Calculated properties

an O vacancy in amorphous InGaZnO4, 168-atom sample no. 1
functional: DD-PBE0 + transition-state theory with r²SCAN prefactors
remark: a learned potential made the glass; not checked against measurements; the highest saddle's energy is only estimated
E_a(D) of the defect (q = +2, 100–400 °C): 1.62 eV
log₁₀(D₀ / cm² s⁻¹) for charge state +2, 100–400 °C: -1.2